First-principles data

With hybrid DFT (HSE06), we obtain for hexagonal RbSnSb (P6$_3$mc, No. 186) a computed bandgap of 0.67 eV. With hybrid DFT (HSE06), we obtain for cubic Tl$_3$NbTe$_4$ (I$\bar{4}$3m, No. 217) a computed bandgap of 1.98 eV. With DFT-PBE, we obtain for rhombohedral titanium diboride (R$\bar{3}$m, No. 166) a computed bandgap of 0.00 eV. When TiB2 (phase not stated) is measured, the band gap is 0 eV (a metal, no gap). Calculations on Mn2NCl (Pna21) with r²SCAN+rVV10 yield a computed bandgap of 1.55 eV.